First-principles data

compound & symmetry & case & method & result \\
\hline
TiVO$_{4}$(110) slab & C222$_{1}$, orthorhombic & 9.2 Å film & r2SCAN & mean distance to the nearest neighbour 1.780 Å; distance between the film's outermost nuclei 8.787 Å; shortest distance between two atoms 1.685 Å \\
half-Heusler LuPtSb(110) slab & F$\bar{4}$3m, cubic & 9.1 Å film & PBEsol & mean distance to the nearest neighbour 2.715 Å; distance between the film's outermost nuclei 7.136 Å; shortest distance between two atoms 2.639 Å \\
1T-tantalum carbosulfide & - & two-dimensional crystal, 1 layer & r²SCAN+D3(BJ) & mean distance to the nearest neighbour 2.329 Å; height between the outermost atoms 5.575 Å; lattice constant a 3.273 Å \\
zinc monoselenide(100) slab & P4$_{2}$/mnm, tetragonal & 10.3 Å film & r2SCAN & mean distance to the nearest neighbour 2.394 Å; distance between the film's outermost nuclei 8.030 Å; shortest distance between two atoms 2.336 Å \\
WO2F2 & Cc & sheet, 1 layer & r²SCAN+rVV10 & mean distance to the nearest neighbour 1.808 Å; height between the outermost atoms 3.659 Å; lattice constant a 3.872 Å; lattice constant b 7.667 Å \\
Hf2NbCN2 & I4mm & (110) surface, 11.2 Å film & r2SCAN & mean distance to the nearest neighbour 2.192 Å; distance between the film's outermost nuclei 9.234 Å; shortest distance between two atoms 2.105 Å \\
CaSn$_{2}$S$_{3}$(110) slab & I4/mmm, tetragonal & 8.6 Å film & HSE06 & mean distance to the nearest neighbour 2.788 Å; distance between the film's outermost nuclei 5.607 Å; shortest distance between two atoms 2.777 Å \\
VMoTaO$_{6}$(001) slab & P$\bar{4}$2$_{1}$m, tetragonal & 17.1 Å film & r2SCAN & mean distance to the nearest neighbour 1.908 Å; distance between the film's outermost nuclei 15.87 Å; shortest distance between two atoms 1.848 Å \\
MgNbCo$_{2}$ & - & thin film exposing the (110) face, about 11 Å thick, with In for the outermost Mg & PBEsol & mean distance to the nearest neighbour 2.499 Å; height between the outermost atoms 9.159 Å; distance from a replaced site to the nearest atom of the rest of the film 2.664 Å \\
Pt4Au5 & I4/mmm & (110) surface, 12.1 Å film & r2SCAN & mean distance to the nearest neighbour 2.808 Å; distance between the film's outermost nuclei 10.44 Å; shortest distance between two atoms 2.762 Å \\
Ni3AgAl4 & P4/mmm & (110) surface, 8.1 Å film & r2SCAN & mean distance to the nearest neighbour 2.471 Å; distance between the film's outermost nuclei 6.285 Å; shortest distance between two atoms 2.370 Å \\
SrCF & C2/m & (010) surface, 6.1 Å film & HSE06 & mean distance to the nearest neighbour 2.018 Å; distance between the film's outermost nuclei 4.111 Å; shortest distance between two atoms 1.242 Å \\
Sc$_{3}$CoIn$_{2}$(110) slab & P4/mmm, tetragonal & 6.7 Å film & r2SCAN & mean distance to the nearest neighbour 2.891 Å; distance between the film's outermost nuclei 4.780 Å; shortest distance between two atoms 2.563 Å \\
Rh$_{3}$Pd(100) slab & I4/mmm, tetragonal & 7.6 Å film & r2SCAN & mean distance to the nearest neighbour 2.649 Å; distance between the film's outermost nuclei 5.860 Å; shortest distance between two atoms 2.627 Å \\
KCuCl$_{2}$(10$\bar{1}$0) slab & R$\bar{3}$m, rhombohedral & 9.8 Å film & PBEsol & mean distance to the nearest neighbour 2.302 Å; distance between the film's outermost nuclei 8.267 Å; shortest distance between two atoms 2.054 Å \\
Ta$_{2}$Ni$_{3}$(100) slab & P4/nmm, tetragonal & 6.3 Å film & r2SCAN & mean distance to the nearest neighbour 2.467 Å; distance between the film's outermost nuclei 4.579 Å; shortest distance between two atoms 2.441 Å \\
SbSe$_{2}$ & R$\bar{3}$m, rhombohedral & two-dimensional crystal, 4 layers & r²SCAN+D3(BJ) & mean distance to the nearest neighbour 2.771 Å; height between the outermost atoms 22.02 Å; mean spacing of the layers 6.235 Å \\
SrIrPdGa2 & P4/nmm & (100) surface, 4.3 Å film & r2SCAN & mean distance to the nearest neighbour 2.582 Å; distance between the film's outermost nuclei 2.764 Å; shortest distance between two atoms 2.393 Å \\
Sc$_{2}$Co$_{3}$Ga(10$\bar{1}$0) slab & P6$_{3}$/mmc, hexagonal & 12.9 Å film & r2SCAN & mean distance to the nearest neighbour 2.520 Å; distance between the film's outermost nuclei 11.48 Å; shortest distance between two atoms 2.231 Å \\
Y$_{3}$AsS$_{2}$(11$\bar{2}$0) slab & P$\bar{3}$m1, trigonal & 5.9 Å film & r2SCAN & mean distance to the nearest neighbour 2.732 Å; distance between the film's outermost nuclei 4.412 Å; shortest distance between two atoms 2.647 Å \\
ZrRuNiIn(110) slab & F$\bar{4}$3m, cubic & 4.5 Å film & r2SCAN & mean distance to the nearest neighbour 2.520 Å; distance between the film's outermost nuclei 2.722 Å; shortest distance between two atoms 2.434 Å \\
BaPt2Sb2 & C2/m & (110) surface, 9.5 Å film & r2SCAN & mean distance to the nearest neighbour 2.759 Å; distance between the film's outermost nuclei 7.625 Å; shortest distance between two atoms 2.589 Å \\
niobium diphosphide(010) slab & C2/m, monoclinic & 6.5 Å film & r2SCAN & mean distance to the nearest neighbour 2.380 Å; distance between the film's outermost nuclei 4.960 Å; shortest distance between two atoms 2.151 Å \\
Fe$_{5}$Sb$_{4}$(110) slab & I4/m, tetragonal & 19.6 Å film & PBEsol & mean distance to the nearest neighbour 2.487 Å; distance between the film's outermost nuclei 17.92 Å; shortest distance between two atoms 2.376 Å \\